Calculated properties

Crystal & Symmetry & Case & Theory & Remark & Result \\
\hline
zircon-type hafnium silicate & - & Al incorporated on the Si sublattice complexed with Ti incorporated on the Hf sublattice (Al$_{\mathrm{Si}}$–Ti$_{\mathrm{Hf}}$), charge 0, spin 1/2, about Cs symmetry, nucleus: Ti with 8 O at 1.93 to 2.31 Å, part of the defect, 2.12 Å from the atom with the most spin & PBEsol on HSE06 geometries & - & net spin on the atom (in its Voronoi cell) -0.022 electrons \\
a shorted capacitor of tetragonal (P4mm) PbZr0.5Ti0.5O3 (001) between Ni-ended NiAl(001) electrodes & - & 17 cation planes thick, ending in (Zr,Ti)O2, ordered alloy, CsCl-type NiAl strained to fit the film, abrupt single-domain model & PBEsol on r2SCAN+rVV10 geometries & not checked against measurements; carriers spilled into the film in r2SCAN+rVV10, so barriers and fields reflect a pinned band edge, not the interface & out-of-plane electric field in the film (negative if it opposes the polarization) -3.7 MV/cm \\
bixbyite In2O3 & Ia-3 & Zr on In's site next to interstitial F, charge +1, spin 1/2, on the In site with 6 O at a mean 2.19 Å, about C1 symmetry, nucleus: In with 6 O at 2.11 to 2.24 Å, 4.62 Å from the atom with the most spin & r2SCAN on HSE06 geometries & a lower, rearranged state exists; the isotropic part lacks core polarization & isotropic ¹¹⁵In hyperfine coupling a -40.5 MHz; axial ¹¹⁵In hyperfine coupling b (A∥ = a + 2b) 1.78 MHz \\
CuAu-I ordered InGaAs$_{2}$ & - & Si incorporated on the Ga sublattice complexed with Zn incorporated on the Ga sublattice (Si$_{\mathrm{Ga}}$–Zn$_{\mathrm{Ga}}$), q = 0, mostly random alloy modeled by alternating In/Ga (001) layers & r2SCAN & - & Bader charge of As (one atom 1.3 Å from the defect's centre) -0.79 e; Bader charge of As (mean over 2 atoms 3.2 Å from the defect's centre, the lower in value of 2 sorts there) -0.78 e; Bader charge of As (mean over 2 atoms 3.2 Å from the defect's centre, the higher in value of 2 sorts there) -0.70 e; Bader charge of In (mean over 4 atoms 3.6 Å from the defect's centre) 0.70 e; Bader charge of As (one atom 4.3 Å from the defect's centre, the lower in value of 2 sorts there) -0.78 e; Bader charge of As (one atom 4.3 Å from the defect's centre, the higher in value of 2 sorts there) -0.70 e \\
Si$_{2}$Cl$_{6}$ on Si-terminated Mo$_{3}$Si(110) with 14.8 F atoms per nm² preadsorbed & - & cell cross-section 1.35 nm^2 & r2SCAN+rVV10//rev-vdW-DF2 & the same calculation in rev-vdW-DF2 missed its lab check on clean surfaces; the surface itself rearranges; the layer rearranges into a lower form than its reference; may include a further rebuilding of the surface; it binds differently on the clean surface & change in adsorption energy from the clean surface (positive if weaker) 0.24 eV \\
magnesium segregated at the Ru(0001)∥Si-terminated 3C-SiC(111) coincidence interface & - & substituting on the most compressed Ru site, one solute atom per 0.76 nm², matched at 4:3 surface cells, rotated by 30°, SiC strained by 1.4% and 1.4% & r2SCAN & not checked against measurements; an idealized interface, with no sites tried inside the SiC & segregation energy from a substitutional site in bulk Ru (negative if bound) 0.12 eV \\
N grain-boundary diffusion in bcc W, Σ9 (114)/[1$\bar{1}$0] symmetric tilt boundary & - & - & r2SCAN & this method missed its lab check & energy of the substitutional N above the most stable state of N there 1.25 eV; energy of the interstitial N above the most stable state of N there 0.00 eV \\
monoclinic HfO2 & P21/c & C on O's site next to Y on Hf's site, charge 0, spin 1/2, on the O site with 3 Hf at a mean 2.08 Å, about C1 symmetry, nucleus: Y with 6 O at 2.16 to 2.35 Å and 1 C at 2.83 Å, part of the defect, 2.83 Å from the atom with the most spin & r2SCAN on HSE06 geometries & - & net spin on the atom (in its Voronoi cell) 0.001 electrons \\
In-Ga-Zn oxide (amorphous, 1:1:2 metal atomic ratio) & - & O atom (bonded to 1 In and 3 Zn; 3.29 Å from the defect) at an O vacancy holding one H (charge +1; as H on metal; the missing O was bonded to 2 In and 2 Zn; nearest metals Zn at 1.7 Å, In at 2.2 Å, In at 2.5 Å, Zn at 2.7 Å and Ga at 3.2 Å) & HSE06 on r2SCAN geometries & such values missed their lab check; a learned potential made the glass & quadrupole coupling C_Q of ¹⁷O 2.95 MHz \\
H$_{2}$O$_{2}$ adsorbed on the clean Ta(110) surface & - & coverage 0.81 per nm², reacted: split into 2 × OH (on Ta), 1 O-O bond opened & RPBE & - & shortest bond from adsorbate O to surface Ta 2.23 Å \\
the aqueous cleavage of the Si-N bond of Si(OH)3-NHSiH3 (a cluster model of silicon nitride) by F⁻ & - & 6 further explicit waters, etchant at 1 mol/L, associative path & r2SCAN-D4/SMD//B3LYP-D4 & this method missed its lab check & Gibbs energy of the reactant complex relative to the separated reactants (25 °C) -2.4 kJ/mol; Gibbs energy of the first transition state relative to the separated reactants (Si-F forms, 25 °C) 28.6 kJ/mol; Gibbs energy of the first intermediate relative to the separated reactants (adduct, 25 °C) 18.2 kJ/mol; Gibbs energy of the second transition state relative to the separated reactants (H transfer, 25 °C) 34.3 kJ/mol; Gibbs energy of the second intermediate relative to the separated reactants (adduct, 25 °C) 30.0 kJ/mol; Gibbs energy of the third intermediate relative to the separated reactants (adduct, 25 °C) 19.7 kJ/mol \\
am-Al$_{2}$O$_{3}$ with a surface OH concentration of 7.2 per nm² & - & Mo atom (bonded to 4 N) of intact adsorbed Mo(NtBu)2(NMe2)2, surface concentration Γ = 0.45 nm⁻² & HSE06 ΔSCF on r2SCAN+rVV10 geometries & not checked against measurements; one small patch, and a learned potential made the glass; the surface is metastable, as it has a lower form; at best metastable, as a reacted form is lower; a bond of the surface opens; less sure for a transition metal in a compound & core-level Mo 3d5/2 binding-energy shift (relative to Mo bonded to 4 N in gaseous Mo(NtBu)2(NMe2)2) 0.70 eV \\
splitting of chemisorbed SiBr$_{2}$CH$_{3}$ into adsorbed SiBrCH$_{3}$ and a bromine adatom on Si-terminated Mo$_{5}$Si$_{3}$(110) & - & - & r2SCAN+rVV10//rev-vdW-DF2 & the same calculation in rev-vdW-DF2 missed its lab check; the saddle is mainly another motion than the bond's breaking & activation barrier from the adsorbed reactant 0.20 eV \\
Ga dangling bond (backed by three N) with added SH near the interface of Al2SiO5 on GaN(0001) & - & Ga-face GaN(0001)/Al$_{2}$SiO$_{5}$, interface no. 1, 0.8 Å on the GaN side & HISS & one site in one model; the site was built around H, so may be tight; a lower structure may be missing; the passivant also bonds to other atoms; includes a wider rearrangement of the stack; its depth differs with its charge; not checked against measurements & passivation reaction energy (negative if exothermic) exchanging atoms with orthorhombic S8 and H2 molecules (Fermi level at mid-gap of GaN) 0.95 eV; passivation reaction energy (negative if exothermic) from H2S, releasing 1/2 H2 (Fermi level at mid-gap of GaN) 1.45 eV \\
GaSb & F-43m & interstitial H at the Ga core of the 90° Shockley partial, Burgers vector 1/6⟨112⟩, line along ⟨110⟩, glide plane (111), core structure: glide set, with the double-period reconstruction, one defect per 17.3 Å of line & HSE06 on r2SCAN geometries & the same calculation in r2SCAN missed its lab check in Si; includes the potential of a charged line, which depends on the cell; an electronic state is unsure & binding energy to the dislocation (positive if they attract, Fermi level 0.1 eV above the valence band) 1.31 eV; binding energy to the dislocation (positive if they attract, Fermi level 0.68 eV above the valence band) 0.93 eV \\
Rh segregated at the Σ5 (210)[001] symmetric tilt grain boundary in bcc Mo & - & energetically preferred site, 0.89 nm² of boundary area per solute atom & r2SCAN & - & shortest Rh-Mo distance from the solute 2.53 Å; Bader charge of the Rh solute -1.02 e; Voronoi volume of the Rh solute 15.1 Å³ \\
In-Ga-Zn oxide (amorphous, 4:1:1 metal atomic ratio) & - & Zn atom (bonded to 5 O; to 4 O without the defect; 3.95 Å from the defect) at an O vacancy holding one H (charge +1; as H on metal; the missing O was bonded to 2 In, 1 Ga and 1 Zn; nearest metals Ga at 1.9 Å, In at 2.3 Å, Zn at 2.5 Å, In at 2.7 Å and In at 3.9 Å) & r2SCAN & not checked against measurements; a learned potential made the glass; without the cell's charged background, about 0.2 eV higher per unit of positive charge; with the core hole its sign may differ & initial-state Zn 1s binding-energy shift (relative to its element's mean in the defect-free film) 0.37 eV; initial-state Zn 1s binding-energy shift (relative to the same atom without the defect) 0.08 eV \\
SiH$_{2}$I$_{2}$* dissociation into SiHI$_{2}$* and H* on the Si-terminated (112) surface of tetragonal WSi$_{2}$ with 14.5 preadsorbed F atoms per nm² & - & cell cross-section 1.24 nm^2 & harmonic transition-state theory on rev-vdW-DF2 & this method missed its lab check on clean surfaces' barriers; the surface itself rearranges; the layer rearranges into a lower form than its reference; the layer has a lower arrangement that the search missed; counts from the reactant's rearranged layer; may include a further rebuilding of the surface; only an estimate, as no saddle converged & log10 of the forward rate constant in s⁻¹ (200 °C) -2.8; log10 of the forward rate constant in s⁻¹ (300 °C) 0.0; log10 of the forward rate constant in s⁻¹ (400 °C) 1.9 \\
Cl-saturated (2×1) dimer surface of Si(100), one Cl per dimer atom, after 6.8 nm⁻² of Cl→F exchange & - & one impact of a neutral 25 eV Ar atom, perpendicular incidence, target point 0.1 Å from the highest Si, line 0.59 Å from F lying 1.5 Å above the top and 0.10 Å from Si lying at the top, substrate at 0 K, depth zero at the host's highest atom and negative above it & r2SCAN molecular dynamics & one trajectory, not a mean & kinetic energy of the projectile (at 1.2 fs) 25.01 eV; kinetic energy of the projectile (at 7.1 fs) 24.86 eV; kinetic energy of the projectile (at 13 fs) 23.14 eV; kinetic energy of the projectile (at 20.4 fs) 12.52 eV; kinetic energy of the projectile (at 30.5 fs) 6.29 eV; kinetic energy of the projectile (at 43.4 fs) 4.02 eV \\
reactant complex of the gas-phase abstraction Al(CH3CH(CH3)O)(CH3)2 + O → Al(CH3C(CH3)O)(CH3)2 + OH & - & spin multiplicity 3 & ωB97X-D3(BJ) & - & C-H distance (bond that the reaction breaks) 1.11 Å; C-H Mayer bond order (bond that the reaction breaks) 0.93; O-H distance (bond that the reaction forms) 4.52 Å; O-H Mayer bond order (bond that the reaction forms) 0.00 \\
α-Ga$_{2}$O$_{3}$ (R-3c) doped with Ge on 6.25% of the Ga sites (2.6×10²¹ cm⁻³) & - & neutral dopants arranged periodically, fixed undoped r2SCAN cell, without spin-orbit interaction & HSE06 on r2SCAN geometries & not checked against measurements & shift of the valence band edge on doping (aligned at the host's cores) -0.080 eV; spectral weight kept by the valence band edge 97 %; share of the valence band edge on Ge 0.1 %; shift of the conduction band edge on doping (aligned at the host's cores) -0.487 eV; spectral weight kept by the conduction band edge 97 %; share of the conduction band edge on Ge 7.5 % \\
clean Rh(111) single-crystal surface & - & ordered monolayer of the thiol C2H6S (R-SH → RS* + ½ H2, R = ethyl), grafting density 4.02 molecules/nm², 1 per simulation cell & rev-vdW-DF2 & this kind of calculation missed its lab check & monolayer thickness (from the uncoated surface's top atom to the molecules', not counting H) 3.7 Å \\
the gas-phase protolysis TaBr5 + CH3SH → Ta(CH3S)Br4 + HBr & - & - & ωB97X-D3(BJ) & - & Ta-Br distance (reacting bond in the first reactant) 2.46 Å; Ta-Br Mayer bond order (reacting bond in the first reactant) 1.15; Hirshfeld charge on the Ta in the first reactant 0.48 e; H-S distance (reacting bond in the second reactant) 1.34 Å; H-S Mayer bond order (reacting bond in the second reactant) 0.98 \\
lone cadmium atom on a free-standing one-layer 1H-WS$_{2}$ membrane with a top-side S vacancy dimer & - & - & r2SCAN+rVV10 & not checked against measurements; assumes that the spin changes freely & barrier to pass through the sheet from where it lands (from above) 5.60 eV; barrier to pass through the sheet from where it lands (from below) 5.45 eV \\
In_Ti in a-TiB$_{2}$ & - & averaged over sites & PBEsol on r2SCAN geometries & not checked against measurements; a learned potential made the glass; sites were chosen for an easy hop of the host's atom & barrier to hop into a neighbouring Ti vacancy 0.95 eV \\
aqueous-phase attack of the OH⁻ ion that cleaves the Si–N bond of SiF$_{3}$-N(SiH$_{3}$)$_{2}$ (a cluster representing silicon nitride) & - & 4 additional explicit H₂O, etchant at 1 mol L⁻¹, associative reaction path & PBE0-D3(BJ)/SMD//B3LYP-D4 & this method missed its lab check; ωB97M-V's Si-N barriers are far below those from measured etch rates & Gibbs energy barrier at 25 °C (largest rise from the reactants or any minimum reached first) 73.5 kJ/mol; log10 of the Eyring rate per bond in s⁻¹ (25 °C, 1 mol/L of etchant) -0.1 \\
solid Cr(C10H9)2 (C10H9 has SMILES Cc1cc2cccc[c-]2c1) & - & molecular crystal, space group P21/c, 2 formula units per primitive cell & rev-vdW-DF2 & this method missed its lab check on differences between like compounds; melting and decomposition are ignored; this method overstates metal-organics' vapor pressures, on average over tenfold; this functional's sublimation energies depend on the pseudopotentials & log10 of the vapor pressure in Pa (25 °C) -3.5; log10 of the vapor pressure in Pa (100 °C) 0.6; log10 of the vapor pressure in Pa (150 °C) 2.5; log10 of the vapor pressure in Pa (200 °C) 3.9; sublimation temperature at a vapor pressure of 1 Torr 413 K \\
thermal ALD of Pt on Pt(111) from Pt(CH3)2(CO)2, then H2O2 & - & doses: 10 Pa for 2 s then 100 Pa for 10 s, with 5 s purges & a mean-field microkinetic model on optB88-vdW//rev-vdW-DF2 (worse than guessing on published processes) & this model missed its lab check; the model has no sink for the precursor's carbon, so any that stays limits growth; no sign that the precursor is stable; saturation is unsure, as dense layers rebuild the surface & highest temperature of the ALD window (scanned from 50 to 400 °C) 400 °C \\
β-gallium oxide & - & Se incorporated on the O sublattice (Se$_{\mathrm{O}}$), charge +1, spin 1/2, on the O site with 3 Ga at a mean 1.91 Å, about C1 symmetry, nucleus: Ga with 4 O at 1.82 to 1.88 Å, 2.99 Å from the atom with the most spin & DD-PBE0 on HSE06 geometries & this charge is never the stable one; the isotropic part lacks core polarization & isotropic ⁶⁹Ga hyperfine coupling a -34.4 MHz; axial ⁶⁹Ga hyperfine coupling b (A∥ = a + 2b) -0.83 MHz \\
pair of parallel-oriented WGe$_{2}$N$_{4}$ septuple layers stacked AbBcBbA BcCaCcB from bottom to top & - & registry given bottom first, anions in caps & r2SCAN+rVV10 & - & interlayer spacing between the facing atomic planes 2.846 Å; interlayer shear mode of rigid layers 15.9 cm-1; interlayer breathing mode of rigid layers 26.2 cm-1 \\
zinc-blende boron nitride & - & Si incorporated on the B sublattice complexed with interstitial H (Si$_{\mathrm{B}}$–H$_{\mathrm{i}}$), charge 0, C3v symmetry, local vibrational mode: the 2nd highest of 2, 2-fold degenerate & HSE06 at r2SCAN's lattice & - & harmonic wavenumber 1858 cm-1 \\
the reaction SiH3N(CH3)2* → SiH2N(CH3)2* + H* on Ni/Si-terminated NiSi(111) precovered with 1.9 (EtCp) per nm² & - & 1.54 nm² cell & rev-vdW-DF2 & this method missed its lab check on clean surfaces' barriers; the saddle has no imaginary mode on a rigid slab; the saddle is mainly another motion than the bond's breaking; the clean surface's cell may differ in width; the clean surface's value is doubtful & energy of the transition state less that on the clean surface, both relative to the gas 0.50 eV \\